First-principles data

| formula | space group | case | method | remark | result |
|---|---|---|---|---|---|
| CuCl(110) surface | - | ligand transfer Cl* + Hhfac → hfac* + HCl, which hands hfac to a top Cu atom (originally bonded to 3 Cl), surface area of 1.60 nm² per cell | HSE06-D3(BJ)//r²SCAN+rVV10 | not checked against measurements; the product has a lower form; the whole slab distorted, so it may not be the real surface | reaction energy (from the separated reactants to the separated products) 1.49 eV |
| SiH₂F₂* → SiH₂F* + F* step on ZrSi₂(021) with Si termination and axes c < a < b | - | - | harmonic transition-state theory on r²SCAN+rVV10//rev-vdW-DF2 | the same calculation in rev-vdW-DF2 missed its lab check on barriers; DFT didn't follow the whole path | log10 of the forward rate constant in s⁻¹ (200 °C) 8.6; log10 of the forward rate constant in s⁻¹ (300 °C) 9.1; log10 of the forward rate constant in s⁻¹ (400 °C) 9.5; log10 of the backward rate constant in s⁻¹ (300 °C, per site at unit coverages) 1.1; log10 of the reaction probability per collision from the gas (300 °C) -3.8 |
| cubic Mo (molybdenum) | Im3̄m, #229 | Mg-O pair (Mg on Mo's site and interstitial O), supercell with 108 lattice sites | r2SCAN | - | Mg-O distance (in the most stable configuration found) 1.84 Å |
| amorphous Ga-Zn-O with Ga:Zn = 5:1 | - | H atom (neighbours Ga at 1.54 Å (which has 3 O); nearest O at 2.56 and 2.71 Å) at interstitial H (charge -1; as H on metal; nearest metals Ga at 1.5 Å, Ga at 2.7 Å, Ga at 2.8 Å, Ga at 3.2 Å and Zn at 3.4 Å) | LAK on r²SCAN geometries | such values missed their lab check, which had only other elements; a learned potential made the glass; usually not the lowest form at this charge | quadrupole coupling C_Q of ²H 0.082 MHz; field-gradient asymmetry η 0.03 |
| (0001) face of 4H-SiC with one hydrogen atom bonded to every surface silicon atom | - | etch step (*C)3Si• + HCl(g) → (*C)3SiCl + H(g) (the dangling bond taking Cl from HCl), simulation cell of 0.98 nm² | r²SCAN+rVV10 | on the hexagonally stacked one of this polytype's two terraces | Si-Cl distance at the transition state (a bond that the reaction forms) 2.39 Å; Cl-H distance at the transition state (a bond that the reaction breaks) 1.50 Å; lower bound on the transition state's imaginary frequency 258 cm-1 |
| reactant complex of the gas-phase abstraction Rh(Me-amd)(CO)2 + Cl → Rh(CH3NC(CH2)NCH3)(CO)2 + HCl | - | doublet; Me-amd: N,N'-dimethylacetamidinate | ωB97X-D3(BJ) | - | entropy at 298 K and 1 bar relative to the separated reactants -129.0 J/(mol K); Rh-Cl distance (additional bond between the two reactants) 2.46 Å; Rh-Cl Mayer bond order (additional bond between the two reactants) 0.85; total Hirshfeld charge on the first reactant's atoms 0.40 e; net spin population on the first reactant's atoms 0.78 |
| (Sr, W) co-doped monoclinic Hf₀.₅Zr₀.₅O₂ (P21/c) with 3.12% Sr and 3.12% W on the cation sites | - | fully relaxed, single Hf₁₅Zr₁₅SrWO₆₄ SQS | r²SCAN+rVV10 | - | mean Born effective charge of Sr 2.61 e; mean Born effective charge of Hf 5.21 e; mean Born effective charge of Zr 5.27 e; mean Born effective charge of W 6.78 e; mean Born effective charge of O -2.60 e |
| the transition state of the gas-phase ligand exchange BCl3 + Si(CH3)3(N(CH3)2) → BCl2N(CH3)2 + SiCl(CH3)3 | - | singlet path | ωB97X-D3(BJ) | - | B-Cl distance (breaking bond) 2.01 Å; B-Cl Mayer bond order (breaking bond) 0.71; Si-N distance (breaking bond) 2.35 Å; Si-N Mayer bond order (breaking bond) 0.37; B-N distance (forming bond) 1.52 Å; B-N Mayer bond order (forming bond) 0.95 |
| a single Co adatom on Al(111) with Bi in a quarter of its top layer | - | - | transition-state theory on PBEsol | not checked against measurements; the adatom is metastable, as it's lower once it enters or rearranges the surface; the adatom is partly embedded, or the surface buckles under it; the added element's arrangement is assumed; the prefactor is assumed, and may be tenfold off | rate per path of hopping in the easiest direction (25 °C) 640 s⁻¹; rate per path of hopping in the easiest direction (100 °C) 81000 s⁻¹; rate per path of hopping in the easiest direction (250 °C) 2.2e+07 s⁻¹; rate per path of hopping in the easiest direction (400 °C) 5.3e+08 s⁻¹ |
| interstitial oxygen in amorphous indium gallium oxide (In:Ga = 3:1) | - | mean over 3 sites with 2 In + 1 Ga around the defect's anion | HSE06 | a learned potential made the glass; not checked against measurements; it may sooner change its charge at some sites; a lower hop is often missed | lowest single-hop barrier (charge -2, the spare oxide ion moves on) 1.02 eV |
| Aurivillius-phase strontium bismuth tantalate | Cmc2₁, #36 | Li(Sr) defect | DD-RSH-CAM | a charge may not be stable; this method missed its lab check on levels | zero phonon line (electron capture at charge 0) 3.33 eV; relaxation energy (electron capture at charge 0) 1.46 eV; mean phonon energy (electron capture at charge 0) 54 meV; lower bound on the Huang Rhys factor (electron capture at charge 0) 26.8; classical barrier to nonradiative capture (electron capture at charge 0) 0.60 eV; emission peak if radiative (electron capture at charge 0) 1.87 eV |
| a CuInP2S6-type monolayer of CuInP2Se6 | - | at +1% biaxial strain, relaxed from a polar start, dipole pointing up | HSE06 on r²SCAN+rVV10 geometries | not checked against measurements | out-of-plane 2D polarization (positive upward) 3.31 pC/m; electrostatic potential step (vacuum above minus below) 0.374 V |
| gas-phase electron-impact process MoCl₅·THF + e⁻ → MoCl₄·THF + Cl⁺ + 2 e⁻ | - | thf: tetrahydrofuran | B2GP-PLYP-D3(BJ)//ωB97X-D3(BJ) | not checked against measurements | thermochemical threshold energy at 0 K 14.87 eV |
| F_O in amorphous In-Ga-Zn-O (In:Ga:Zn = 1:2:1) | - | - | HISS | a learned potential made the glass; not checked against measurements; a lower hop is often missed; one hop doesn't show how mobile it is | standard deviation over sites of the lowest single-hop barrier (charge +1, F moves to another place) 0.38 eV |
| gas-phase protolysis Ru(CH2CHCH2)2(cod) + HI → Ru(CH2CHCH2)(cod)I + CH3CHCH2 | - | cod: 1,5-cyclooctadiene | transition-state theory with Eckart tunneling on PW6B95-D3(BJ)//ωB97X-D3(BJ) | the same calculation in ωB97M-V missed its lab check on rates | log10 of the rate constant in cm³ molecule⁻¹ s⁻¹ (100 °C, high-pressure limit) -18.2; log10 of the rate constant in cm³ molecule⁻¹ s⁻¹ (200 °C, high-pressure limit) -17.3; log10 of the rate constant in cm³ molecule⁻¹ s⁻¹ (300 °C, high-pressure limit) -16.6; log10 of the rate constant in cm³ molecule⁻¹ s⁻¹ (400 °C, high-pressure limit) -16.2 |
| the aqueous cleavage of the Si-N bond of Si(OH)3-NHSiH3 (a cluster model of silicon nitride) by OH⁻ | - | 4 further explicit waters, etchant at 1 mol/L, an alternative to the lowest path found, associative path | ωB97M-V/C-PCM//B3LYP-D4 | this method missed its lab check; ωB97M-V's Si-N barriers are far below those from measured etch rates | Gibbs energy barrier at 25 °C (largest rise from the reactants or any minimum reached first) 68.3 kJ/mol |
| amorphous In-Ga-O with In:Ga = 2:1 | - | O atom (bonded to 2 In and 1 Ga; to 3 In and 1 Ga without the defect; 3.95 Å from the defect) at an O vacancy with one H 2.6 Å away (charge -1; as H on metal; the missing O was bonded to 2 In and 1 Ga; the metals nearest to the vacant site are In at 1.4 Å, In at 1.9 Å, Ga at 2.2 Å, In at 3.4 Å and In at 3.4 Å) | LAK on r²SCAN geometries | such values missed their lab check; a learned potential made the glass; metals trap two of the electrons, and in HSE06 such forms are almost never as stable as charge +1; the sign means little, as η is near 1 | quadrupole coupling C_Q of ¹⁷O -2.37 MHz |
| surface reaction RuH(PF₃)_ads → Ru(PF₃)_ads + H_ads on RuAl(110), Al/Ru termination | - | - | rev-vdW-DF2 | this method puts whole depositions too far uphill; a ligand is bound by another atom than usual | reaction energy (each species adsorbed separately) 0.29 eV |
| cubic W (tungsten) | Im3̄m, #229 | randomly placed Ga atoms on W sites, concentration of 12.0 per 100 host sites | PBEsol | - | shortest distance from Ga to the nearest Ga 2.71 Å; shortest distance from Ga to the nearest W 2.67 Å; shortest distance from W to the nearest W 2.62 Å |
| precursor complex in the gas-phase ligand metathesis of WCl₅ with Al(C₂H₅)₃ giving W(C₂H₅)Cl₄ and Al(C₂H₅)₂Cl | - | S = 1/2 | ωB97X-D3(BJ) | - | Al-Cl distance (bond that the reaction forms) 2.48 Å; Al-Cl Mayer bond order (bond that the reaction forms) 0.34 |
| zinc-blende indium phosphide | - | Nb(In) defect, total magnetic moment 0 μB for q = +2 and 1 μB for q = +1 | DD-r²SCAN | - | mass-weighted displacement ΔQ between the charge states (+2/+1) 1.46 amu^½ Å; largest displacement of an atom between the charge states (+2/+1) 0.05 Å |
| cubic ordered In₀.₂₅Al₀.₇₅As | P4̄3m, #215 | Pb(Al) defect, ordered structure, atoms exchanged with the bulk elements | r²SCAN with HSE06 band edges | not checked against measurements | formation energy with Fermi level in mid gap 1.95 eV; most stable charge with Fermi level in mid gap 1 e |
| wurtzite ZnO with Se on 4.17% of the anion sites | - | stress-free, Zn48O46Se2 cell, uniform polarization reversal through the layered hexagonal structure | r2SCAN | not checked against measurements | switching barrier 154.0 meV per formula unit; energy of the reversed state relative to the start, with the dopants left in place 0.0 meV per formula unit; spontaneous polarization (half the charge switched along c) 83.0 μC/cm² |
| anatase titanium dioxide | I4₁/amd, #141 | Cu(Ti) defect, total magnetic moment 5 μB for q = +2 and 4 μB for q = +1 | DD-r²SCAN | the same atoms are lower as another defect; from an extrapolated curve; such barriers missed their lab check, and real ones can be far lower | classical capture barrier from the configuration-coordinate curves (electron capture at charge +2) 1.39 eV; Marcus capture barrier (electron capture at charge +2) 0.93 eV |